CdCu2SiTe2S2 in C2, No. 5 by r2SCAN meta-GGA → root-mean-square displacement of copper atoms along a at 298 K 0.132 Å, b-axis RMS displacement of Cu at 298 K 0.132 Å, Cu c-axis RMS displacement at 298 K 0.131 Å, root-mean-square displacement of cadmium atoms along a at 298 K 0.134 Å, b-axis RMS displacement of Cd at 298 K 0.124 Å, Cd c-axis RMS displacement at 298 K 0.124 Å
MoP in I41md, No. 109 by r2SCAN meta-GGA → Mo c-axis RMS displacement at 298 K 0.056 Å, r.m.s. amplitude of thermal vibration of Mo transverse to the c-axis at T = 298 K 0.051 Å, P c-axis RMS displacement at 298 K 0.059 Å, r.m.s. amplitude of thermal vibration of P transverse to the c-axis at T = 298 K 0.058 Å
BaIn2O4 in P21/m by r2SCAN meta-GGA → root-mean-square displacement of oxygen atoms along a at 298 K 0.078 Å, b-axis RMS displacement of O at 298 K 0.090 Å, O c-axis RMS displacement at 298 K 0.082 Å
Cu3Zn(OH)6Cl2 in R-3m by r2SCAN meta-GGA → H c-axis RMS displacement at 298 K 0.175 Å, r.m.s. amplitude of thermal vibration of H transverse to the c-axis at T = 298 K 0.149 Å, Cl c-axis RMS displacement at 298 K 0.108 Å, r.m.s. amplitude of thermal vibration of Cl transverse to the c-axis at T = 298 K 0.124 Å
baghdadite (ZrCa3Si2O9) by r2SCAN meta-GGA → root-mean-square displacement of silicon atoms along a at 298 K 0.065 Å, b-axis RMS displacement of Si at 298 K 0.068 Å, Si c-axis RMS displacement at 298 K 0.067 Å, root-mean-square displacement of oxygen atoms along a at 298 K 0.094 Å, b-axis RMS displacement of O at 298 K 0.102 Å, O c-axis RMS displacement at 298 K 0.089 Å
Sn6Mn6Ho in P6/mmm, No. 191 by r2SCAN meta-GGA → Ho c-axis RMS displacement at 298 K 0.102 Å, r.m.s. amplitude of thermal vibration of Ho transverse to the c-axis at T = 298 K 0.089 Å, Mn c-axis RMS displacement at 298 K 0.083 Å, r.m.s. amplitude of thermal vibration of Mn transverse to the c-axis at T = 298 K 0.087 Å, Sn c-axis RMS displacement at 298 K 0.077 Å, r.m.s. amplitude of thermal vibration of Sn transverse to the c-axis at T = 298 K 0.092 Å
Sn2P2S6 in Pc by r²SCAN+rVV10 → root-mean-square displacement of tin atoms along a at 298 K 0.151 Å, b-axis RMS displacement of Sn at 298 K 0.155 Å, Sn c-axis RMS displacement at 298 K 0.151 Å, root-mean-square displacement of phosphorus atoms along a at 298 K 0.107 Å, b-axis RMS displacement of P at 298 K 0.108 Å, P c-axis RMS displacement at 298 K 0.115 Å
Sr2TaN3 in C2/c by r2SCAN meta-GGA → root-mean-square displacement of nitrogen atoms along a at 298 K 0.110 Å, b-axis RMS displacement of N at 298 K 0.098 Å, N c-axis RMS displacement at 298 K 0.098 Å
Mn9Zn3O16 in P-4m2, No. 115 by r²SCAN+U → Zn c-axis RMS displacement at 298 K 0.077 Å, r.m.s. amplitude of thermal vibration of Zn transverse to the c-axis at T = 298 K 0.075 Å, Mn c-axis RMS displacement at 298 K 0.077 Å, r.m.s. amplitude of thermal vibration of Mn transverse to the c-axis at T = 298 K 0.064 Å, O c-axis RMS displacement at 298 K 0.084 Å, r.m.s. amplitude of thermal vibration of O transverse to the c-axis at T = 298 K 0.071 Å
SnLaF7 in P21/c, No. 14 by r2SCAN meta-GGA → root-mean-square displacement of lanthanum atoms along a at 298 K 0.080 Å, b-axis RMS displacement of La at 298 K 0.087 Å, La c-axis RMS displacement at 298 K 0.085 Å, root-mean-square displacement of tin atoms along a at 298 K 0.086 Å, b-axis RMS displacement of Sn at 298 K 0.088 Å, Sn c-axis RMS displacement at 298 K 0.081 Å
double perovskite La2LiSbO6 by r2SCAN meta-GGA → root-mean-square displacement of lithium atoms along a at 298 K 0.131 Å, b-axis RMS displacement of Li at 298 K 0.133 Å, Li c-axis RMS displacement at 298 K 0.122 Å, root-mean-square displacement of lanthanum atoms along a at 298 K 0.076 Å, b-axis RMS displacement of La at 298 K 0.079 Å, La c-axis RMS displacement at 298 K 0.075 Å
CaFe2Ti2P6O24 in R3, No. 146 by r²SCAN+U → Ca c-axis RMS displacement at 298 K 0.072 Å, r.m.s. amplitude of thermal vibration of Ca transverse to the c-axis at T = 298 K 0.154 Å, Fe c-axis RMS displacement at 298 K 0.067 Å, r.m.s. amplitude of thermal vibration of Fe transverse to the c-axis at T = 298 K 0.073 Å, Ti c-axis RMS displacement at 298 K 0.068 Å, r.m.s. amplitude of thermal vibration of Ti transverse to the c-axis at T = 298 K 0.072 Å
Ba2RhTaO6 in P63/mmc by r2SCAN meta-GGA → Ba c-axis RMS displacement at 298 K 0.086 Å, r.m.s. amplitude of thermal vibration of Ba transverse to the c-axis at T = 298 K 0.078 Å, Rh c-axis RMS displacement at 298 K 0.050 Å, r.m.s. amplitude of thermal vibration of Rh transverse to the c-axis at T = 298 K 0.053 Å, Ta c-axis RMS displacement at 298 K 0.052 Å, r.m.s. amplitude of thermal vibration of Ta transverse to the c-axis at T = 298 K 0.053 Å
VNb2Ba3O9 in P-3m1, No. 164 by r²SCAN+U → Ba c-axis RMS displacement at 298 K 0.075 Å, r.m.s. amplitude of thermal vibration of Ba transverse to the c-axis at T = 298 K 0.075 Å, Nb c-axis RMS displacement at 298 K 0.053 Å, r.m.s. amplitude of thermal vibration of Nb transverse to the c-axis at T = 298 K 0.054 Å, V c-axis RMS displacement at 298 K 0.058 Å, r.m.s. amplitude of thermal vibration of V transverse to the c-axis at T = 298 K 0.057 Å
iseite (Mo3Mn2O8) by r²SCAN+U → Mn c-axis RMS displacement at 298 K 0.070 Å, r.m.s. amplitude of thermal vibration of Mn transverse to the c-axis at T = 298 K 0.079 Å, Mo c-axis RMS displacement at 298 K 0.063 Å, r.m.s. amplitude of thermal vibration of Mo transverse to the c-axis at T = 298 K 0.055 Å, O c-axis RMS displacement at 298 K 0.077 Å, r.m.s. amplitude of thermal vibration of O transverse to the c-axis at T = 298 K 0.074 Å
alpha-SrCN2 by r2SCAN meta-GGA → root-mean-square displacement of strontium atoms along a at 298 K 0.107 Å, b-axis RMS displacement of Sr at 298 K 0.099 Å, Sr c-axis RMS displacement at 298 K 0.112 Å, root-mean-square displacement of carbon atoms along a at 298 K 0.104 Å, b-axis RMS displacement of C at 298 K 0.104 Å, C c-axis RMS displacement at 298 K 0.102 Å
CsPrC2O6 in P-1, No. 2 by r2SCAN meta-GGA → root-mean-square displacement of carbon atoms along a at 298 K 0.102 Å, b-axis RMS displacement of C at 298 K 0.107 Å, C c-axis RMS displacement at 298 K 0.098 Å, root-mean-square displacement of oxygen atoms along a at 298 K 0.129 Å, b-axis RMS displacement of O at 298 K 0.135 Å, O c-axis RMS displacement at 298 K 0.118 Å
ThBaBr6 in Pmma, No. 51 by r²SCAN+rVV10 → root-mean-square displacement of barium atoms along a at 298 K 0.107 Å, b-axis RMS displacement of Ba at 298 K 0.109 Å, Ba c-axis RMS displacement at 298 K 0.161 Å, root-mean-square displacement of thorium atoms along a at 298 K 0.101 Å, b-axis RMS displacement of Th at 298 K 0.094 Å, Th c-axis RMS displacement at 298 K 0.119 Å
SnCl2·2H2O in P21/c, No. 14 by r²SCAN+rVV10 → root-mean-square displacement of tin atoms along a at 298 K 0.154 Å, b-axis RMS displacement of Sn at 298 K 0.149 Å, Sn c-axis RMS displacement at 298 K 0.159 Å, root-mean-square displacement of oxygen atoms along a at 298 K 0.157 Å, b-axis RMS displacement of O at 298 K 0.150 Å, O c-axis RMS displacement at 298 K 0.150 Å
T′-Nd2CuO4 in I4/mmm by r2SCAN meta-GGA → Nd c-axis RMS displacement at 298 K 0.072 Å, r.m.s. amplitude of thermal vibration of Nd transverse to the c-axis at T = 298 K 0.067 Å, Cu c-axis RMS displacement at 298 K 0.081 Å, r.m.s. amplitude of thermal vibration of Cu transverse to the c-axis at T = 298 K 0.061 Å, O c-axis RMS displacement at 298 K 0.097 Å, r.m.s. amplitude of thermal vibration of O transverse to the c-axis at T = 298 K 0.077 Å
SrMo2O11Se2 in P-1, No. 2 by r²SCAN+rVV10 → root-mean-square displacement of strontium atoms along a at 298 K 0.120 Å, b-axis RMS displacement of Sr at 298 K 0.082 Å, Sr c-axis RMS displacement at 298 K 0.088 Å, root-mean-square displacement of molybdenum atoms along a at 298 K 0.088 Å, b-axis RMS displacement of Mo at 298 K 0.072 Å, Mo c-axis RMS displacement at 298 K 0.087 Å
Ca3SrSe4 in P4/mmm, No. 123 by r²SCAN+rVV10 → Sr c-axis RMS displacement at 298 K 0.095 Å, r.m.s. amplitude of thermal vibration of Sr transverse to the c-axis at T = 298 K 0.087 Å, Ca c-axis RMS displacement at 298 K 0.096 Å, r.m.s. amplitude of thermal vibration of Ca transverse to the c-axis at T = 298 K 0.101 Å, Se c-axis RMS displacement at 298 K 0.092 Å, r.m.s. amplitude of thermal vibration of Se transverse to the c-axis at T = 298 K 0.092 Å
CrBeNd3S7 in P63, No. 173 by r2SCAN meta-GGA → Nd c-axis RMS displacement at 298 K 0.095 Å, r.m.s. amplitude of thermal vibration of Nd transverse to the c-axis at T = 298 K 0.087 Å, Be c-axis RMS displacement at 298 K 0.090 Å, r.m.s. amplitude of thermal vibration of Be transverse to the c-axis at T = 298 K 0.103 Å, Cr c-axis RMS displacement at 298 K 0.077 Å, r.m.s. amplitude of thermal vibration of Cr transverse to the c-axis at T = 298 K 0.077 Å
K2P2O5F2 in C2/c by r2SCAN meta-GGA → root-mean-square displacement of potassium atoms along a at 298 K 0.157 Å, b-axis RMS displacement of K at 298 K 0.185 Å, K c-axis RMS displacement at 298 K 0.138 Å, root-mean-square displacement of phosphorus atoms along a at 298 K 0.134 Å, b-axis RMS displacement of P at 298 K 0.158 Å, P c-axis RMS displacement at 298 K 0.129 Å
RbNa3Li12Si4O16 in I4/m by r2SCAN meta-GGA → Rb c-axis RMS displacement at 298 K 0.101 Å, r.m.s. amplitude of thermal vibration of Rb transverse to the c-axis at T = 298 K 0.108 Å, Na c-axis RMS displacement at 298 K 0.122 Å, r.m.s. amplitude of thermal vibration of Na transverse to the c-axis at T = 298 K 0.122 Å, Li c-axis RMS displacement at 298 K 0.100 Å, r.m.s. amplitude of thermal vibration of Li transverse to the c-axis at T = 298 K 0.110 Å
ZnBaOSe in Cmcm, No. 63 by r2SCAN meta-GGA → root-mean-square displacement of barium atoms along a at 298 K 0.098 Å, b-axis RMS displacement of Ba at 298 K 0.101 Å, Ba c-axis RMS displacement at 298 K 0.097 Å, root-mean-square displacement of zinc atoms along a at 298 K 0.091 Å, b-axis RMS displacement of Zn at 298 K 0.088 Å, Zn c-axis RMS displacement at 298 K 0.090 Å
Er3NdS6 in P21/m, No. 11 by r2SCAN meta-GGA → root-mean-square displacement of sulfur atoms along a at 298 K 0.085 Å, b-axis RMS displacement of S at 298 K 0.085 Å, S c-axis RMS displacement at 298 K 0.084 Å
Lu2SrO4 in Pnma, No. 62 by r2SCAN meta-GGA → root-mean-square displacement of oxygen atoms along a at 298 K 0.080 Å, b-axis RMS displacement of O at 298 K 0.071 Å, O c-axis RMS displacement at 298 K 0.077 Å
BiCa2H in P4/nmm, No. 129 by r2SCAN meta-GGA → Ca c-axis RMS displacement at 298 K 0.104 Å, r.m.s. amplitude of thermal vibration of Ca transverse to the c-axis at T = 298 K 0.108 Å, Bi c-axis RMS displacement at 298 K 0.091 Å, r.m.s. amplitude of thermal vibration of Bi transverse to the c-axis at T = 298 K 0.098 Å, H c-axis RMS displacement at 298 K 0.147 Å, r.m.s. amplitude of thermal vibration of H transverse to the c-axis at T = 298 K 0.169 Å
Tutton salt Cs2Mn(SO4)2·6H2O by r²SCAN+U → root-mean-square displacement of oxygen atoms along a at 298 K 0.172 Å, b-axis RMS displacement of O at 298 K 0.169 Å, O c-axis RMS displacement at 298 K 0.165 Å
orthorhombic FeB4 by r2SCAN meta-GGA → root-mean-square displacement of iron atoms along a at 298 K 0.055 Å, b-axis RMS displacement of Fe at 298 K 0.044 Å, Fe c-axis RMS displacement at 298 K 0.052 Å, root-mean-square displacement of boron atoms along a at 298 K 0.066 Å, b-axis RMS displacement of B at 298 K 0.056 Å, B c-axis RMS displacement at 298 K 0.062 Å
LiAsF6·3H2O in P63mc, No. 186 by r²SCAN+rVV10 → Li c-axis RMS displacement at 298 K 0.129 Å, r.m.s. amplitude of thermal vibration of Li transverse to the c-axis at T = 298 K 0.154 Å, H c-axis RMS displacement at 298 K 0.247 Å, r.m.s. amplitude of thermal vibration of H transverse to the c-axis at T = 298 K 0.297 Å, As c-axis RMS displacement at 298 K 0.181 Å, r.m.s. amplitude of thermal vibration of As transverse to the c-axis at T = 298 K 0.113 Å